| Formula | Case | Functional | Length of the new B-Si bond in the product [Å] |
|---|---|---|---|
| hydrogen-passivated silicon (001) 2×1 surface at +3.0% strain parallel to the surface | reaction BH3(g) + H* → BH2* + H2(g) (exchange with a surface group; the two bonds swap partners) at a surface Si atom, 2.51 nm² cell | r2SCAN+rVV10 | 1.92 |